Computed values

Calculations on interstitial O in rutile SnO2 [P42/mnm] (in its lowest form at each charge) with DFT-HSE06 (remark: not checked against measurements) yield a change in formation energy at a hydrostatic volume change of -1.5% (charge +2, Fermi level at the valence band top) of 155 meV, a change in formation energy at a hydrostatic volume change of +1.5% (charge +2, Fermi level at the valence band top) of -160 meV, a change in formation energy at -2% biaxial strain in the (001) plane (charge +2, Fermi level at the valence band top) of 254 meV, a change in formation energy at +2% biaxial strain in the (001) plane (charge +2, Fermi level at the valence band top) of -310 meV, a change in formation energy at -1% strain under uniaxial stress along [100] in the most favourable orientation (charge +2, Fermi level at the valence band top) of 4 meV and a change in formation energy at +1% strain under uniaxial stress along [100] in the most favourable orientation (charge +2, Fermi level at the valence band top) of -55 meV.

With r2SCAN-D4//ωB97X-D3(BJ), we obtain for the gas-phase dissociation SiFClBrI → SiClBrI + F (remark: not checked against measurements) a bond dissociation energy at 0 K of 6.21 eV.

With binary-encounter-Bethe (BEB) theory on Hartree-Fock orbitals with an ωB97M-V threshold, we obtain for gaseous NbOBr3 (name: tribromooxoniobium) (remark: not checked against measurements; Hartree-Fock's electronic state may differ from DFT's) an electron-impact ionization rate coefficient (Maxwellian electrons, kT = 2 eV) of 2.6e-16 m³/s, an electron-impact ionization rate coefficient (Maxwellian electrons, kT = 3 eV) of 2.7e-15 m³/s, an electron-impact ionization rate coefficient (Maxwellian electrons, kT = 5 eV) of 2e-14 m³/s and an electron-impact ionization rate coefficient (Maxwellian electrons, kT = 10 eV) of 1.1e-13 m³/s.

Calculations on the gas-phase dissociation GaMe2(StBu)⁺ → GaMe2 + StBu⁺ (rearranged) with ωB97M-V//ωB97X-D3(BJ) (remark: not checked against measurements) yield a dissociation energy at 0 K of 1.82 eV.

With DFT-PBEsol, we obtain for the Al monovacancy on the Ca termination of C15-type Al2Ca(311) (bulk-terminated, minimum-surface-energy termination) (remark: not checked against measurements; this ideal face wouldn't be stable in equilibrium) an effective formation energy (against the bulk, stoichiometric crystal at 300 °C) of 0.23 eV.

With r2SCAN+SOC + Boltzmann transport with a constant relaxation time, we obtain for YRh2Ge2 [I4/mmm] (r2SCAN structure) (remark: the same calculation in r2SCAN missed its lab check on Hall coefficients for a constant mean free path; a component's sign depends on the scattering that is assumed) an ordinary weak-field Hall coefficient at 295 K (negative if electron-like) (field along a) of 7.42 ×10⁻¹⁰ m³/C, an ordinary weak-field Hall coefficient at 295 K (negative if electron-like) (field along c) of 7.01 ×10⁻¹⁰ m³/C and an ordinary weak-field Hall coefficient at 295 K (negative if electron-like) (averaged over directions) of 7.28 ×10⁻¹⁰ m³/C.

Calculations on the gas-phase reaction Ru(iPr-amd)2(CO)2 → Ru(iPr-amd)(CO)2 + iPr-amd (iPr-amd: N,N'-diisopropylacetamidinato) with PBE0-D3(BJ) yield a shortest Ru-N distance to the leaving ligand in the reactant of 2.091 Å, a longest Ru-N distance to the leaving ligand in the reactant of 2.142 Å, a total Wiberg-Mayer bond order to the leaving ligand of 0.82, a Bader charge on the leaving ligand in the reactant of -0.42 e and an electronic dissociation energy to unrelaxed fragments of 448 kJ/mol.

With HSE06+D3(BJ), we obtain for an S vacancy near the interface of amorphous HfO2 on single-layer WS2 (depth 1.5 Å in the WS2 monolayer from interface 2, 3 W neighbours) (remark: one site in one model) a net spin moment (charge state -1) of 1 μB, a shortest distance across the vacancy, W-W (charge state -1) of 2.99 Å and a largest Hirshfeld spin of one atom, on W (charge state -1) of 0.45 μB.

With HSE06 on r2SCAN geometries, we obtain for a Zn atom (bonded to 4 O at 1.93 to 2.05 Å) in amorphous InGaZnO4 (cooled at 3 K/ps) (defect-free, quenched sample 3) (remark: such values missed their lab check; a learned potential made the glass) a quadrupole coupling C_Q of ⁶⁷Zn of 29.1 MHz.

Calculations on HfRhGe [P-62m] (r2SCAN structure) with HSE06 + Boltzmann transport with a constant mean free path (remark: the same calculation in r2SCAN missed its lab check) yield an apparent carrier density from the size of the mean Hall coefficient at 295 K of 1.29 ×10²² cm⁻³ and a Hall mobility at 295 K per nm of mean free path of 2.38 cm²/(V s).

With rev-vdW-DF2//r2SCAN+rVV10, we obtain for the etch step (*Si)GeHF2 → *SiH + GeF2(g) (GeF2 leaving) on Si(111) with a full layer of H, one on each top Si atom (cell area 1.15 nm²) (remark: r2SCAN+rVV10 missed its lab check on desorption) a reaction energy (to the separated products) of 0.46 eV and a desorption energy of the gaseous product of 0.30 eV.

With optB88-vdW//rev-vdW-DF2, we obtain for the bond scission of adsorbed CHCHCHC that gives CCHCHC* and H* on ruthenium (10-11) (remark: the same calculation in rev-vdW-DF2 missed its lab check) an activation barrier from the adsorbed reactant of 0.47 eV.

With r2SCAN+rVV10//rev-vdW-DF2, we obtain for AlBrCl3* → AlCl3* + Br* on the Al-terminated Al3Ta(110) surface (remark: the same calculation in rev-vdW-DF2 missed its lab check) an activation barrier from the adsorbed reactant of 0.02 eV.

Calculations on S substituting for Co at the coincidence interface of B20 CoSi(001) with two sheets of graphene (one solute in every 0.77 nm², 4:15 surface cells coincident, 15° twist, graphene lattice strained by 0.8% and -3%) with RPBE+D4 (remark: the same calculation in r2SCAN missed its lab check; an idealized interface, with no sites tried inside the graphene; the interface was relaxed in a higher electronic state; a lower, rearranged form isn't counted; the host has moments that may be an artifact) yield a Rice-Wang change in the work of separation per solute atom (negative if embrittling) (solute on the CoSi fracture surface) of -0.72 eV.

Calculations on an O atom (bonded to 2 Ga and 1 Zn at 1.83 to 2.05 Å) (the lower in coupling of 2 such) in amorphous Ga-Zn oxide (Ga:Zn = 1:1) (defect-free, quenched sample 1) with HSE06 on r2SCAN geometries (remark: such values missed their lab check; a learned potential made the glass) yield a quadrupole coupling C_Q of ¹⁷O of 5.11 MHz.

Calculations on an In atom (bonded to 5 O at 2.05 to 2.43 Å) in amorphous phase of In-Ga-Zn-O with 2:2:1 cation stoichiometry (undefected host, quenched structure no. 7) with r2SCAN with semicore states (remark: such values missed their lab check, which had only other elements; a learned potential made the glass) yield a quadrupole coupling C_Q of ¹¹⁵In of 265 MHz.